Calculated properties

formula & system & method & remark & result \\
\hline
low-density non-crystalline InGaZnO$_4$ (mass density 4.75 g/cm³) & O atom (bonded to 1 In, 1 Ga and 1 Zn at 1.80 to 2.11 Å), quenched sample no. 2, free of defects & LAK on r2SCAN geometries & such values missed their lab check; a learned potential made the glass; the sign means little, as η is near 1 & quadrupole coupling C_Q of ¹⁷O 3.78 MHz \\
amorphous In-Ga-Zn oxide (In:Ga:Zn = 2:1:1) & O atom (bonded to 1 In, 2 Ga and 1 Zn; 3.06 Å from the defect) at an O vacancy holding one H (charge +1; as H on metal; the missing O was bonded to 2 Ga and 1 Zn; nearest metals Ga at 1.9 Å, Zn at 1.9 Å, Ga at 2.4 Å, Ga at 2.4 Å and Ga at 3.4 Å) & r2SCAN meta-GGA & such values missed their lab check; a learned potential made the glass & quadrupole coupling C_Q of ¹⁷O -1.55 MHz; field-gradient asymmetry η 0.27 \\
amorphous In-Ga-Zn-O (In:Ga:Zn = 2:2:1) & O atom (bonded to 1 In, 1 Ga and 2 Zn; 2.82 Å from the defect) at interstitial H (charge +1; as a hydroxyl; nearest metals Zn at 2.3 Å, Zn at 2.5 Å, In at 2.7 Å, Ga at 2.9 Å and Ga at 3.0 Å) & r2SCAN meta-GGA & such values missed their lab check; a learned potential made the glass; includes a lasting rearrangement of the glass & quadrupole coupling C_Q of ¹⁷O 2.60 MHz; field-gradient asymmetry η 0.71 \\